rock-salt tin monotelluride (space group Fm-3m) was studied in HISS, where its theoretical band gap equals 0.26 eV. In experiments on it, the band gap is 0.3 eV (NaCl type).